Calculated properties

orthorhombic YSc3Pt2 in Pmc21 | r2SCAN meta-GGA | absorptive part of the interband relative permittivity at 3 eV: 8.6 | absorptive part of the interband relative permittivity at 5 eV: 11
Sc8IrAg2 in C2/m | r2SCAN meta-GGA | Sc–Ir nearest-neighbor distance: 2.68 Å | Sc–Ag nearest-neighbor distance: 2.70 Å
Cs3MoBr7 in Cm | r2SCAN+U+rVV10 | effective DOS Nv (T = 300 K): 7.7e+19 per cm³ | splitting between the top valence band and the next same-spin band: 0.13 eV | absolute energy difference between the majority- and minority-spin VBMs: 0.25 eV
monoclinic Ba2BePaS5 in P21 | HSE06 hybrid DFT | calculated energy gap: 1.6 eV